DFT results

At the rev-vdW-DF2//r²SCAN+rVV10 level, the reaction N-H* + Ru(C6H6)(chd) → N-Ru(chd)(C6H6·H)* (Ru(C6H6)(chd) = (benzene)(1,3-cyclohexadiene)ruthenium) on OH- and NH-terminated β-Si3N4(0001) (6.0 OH/nm², 6.0 NH/nm²) (simulation cell cross-section 1.50 nm²) (remark: r2SCAN+rVV10 missed its lab check on barriers; a lower path may exist; a structure isn't fully relaxed; other bonds change too; the saddle may be that of another motion; the slab has a lower form) shows a ΔE‡ (from the adsorbed state) of 3.34 eV and a transition-state energy referenced to the reactants at infinite separation of 2.72 eV.

At the optB88-vdW//r²SCAN+rVV10 level, the reaction C2H5* + H2O → C2H6O + H* at a full inhibitor layer of iodoethane (bound by EtI → C2H5* + I*; 1.7 per nm²) on amorphous HfO2 surface bearing 6.7 OH groups per nm² (simulation cell cross-section 1.19 nm²) (remark: r2SCAN+rVV10 missed its lab check on layers' densities and losses; one patch of a glass that a learned potential made) shows a ΔE‡ (from the adsorbed state) of 1.67 eV, a transition-state energy referenced to the reactants at infinite separation of 0.96 eV and a reaction energy before product desorption, relative to the separated reactants of -0.75 eV.

According to r²SCAN+rVV10, the reaction 2 C2H5S* → C4H10S* + S* at a full inhibitor layer of ethanethiol (bound by EtSH → C2H5S* + ½ H2; 5.0 per nm²) on bare TiN(100) surface (simulation cell cross-section 1.78 nm²) (remark: this method missed its lab check on layers' densities and losses) has a reaction barrier of 1.51 eV.

According to rev-vdW-DF2//r²SCAN+rVV10, the reaction RuO4 → RuO4 (which only trades O with the surface, and is left with no bond to it) on (101) surface of α-cristobalite SiO2 with an areal chlorine density of 4.9 nm⁻² (simulation cell cross-section 1.63 nm²) (remark: r2SCAN+rVV10 missed its lab check on barriers) has a ΔE‡ (from the adsorbed state) of 2.74 eV and a transition-state energy referenced to the reactants at infinite separation of 2.46 eV.

At the optB88-vdW//r²SCAN+rVV10 level, the reaction Hf(MeCp)2Me2 → C14H19Hf* + H* (by C-H scission; Hf(MeCp)2Me2 = dimethylbis(methylcyclopentadienyl)hafnium) on bare Ru(0001) (1.57 nm² cell) (remark: r2SCAN+rVV10 missed its lab check on barriers; a higher saddle may lie on the way; a lower path may exist; the adsorbed molecule has a nearly broken bond) shows a ΔE‡ (from the adsorbed state) of 0.43 eV.

At the HSE06-D3(BJ)//r²SCAN+rVV10 level, the reaction Ru(CO)3(tmm·H)* + H2 → Ru(CO)2(tmm·H)(H2)* + CO on Si(100)-(2×1), with one H on each dimer atom, carrying the product of Si-H* + Ru(tmm)(CO)3 → Si-Ru(CO)3(tmm·H)* (simulation cell cross-section 1.18 nm²) (remark: not checked against measurements; from a constrained structure, not a true saddle; the precursor's own reaction is doubtful) shows a ΔE‡ (from the adsorbed state) of 1.32 eV and a transition-state energy referenced to the reactants at infinite separation of 1.27 eV.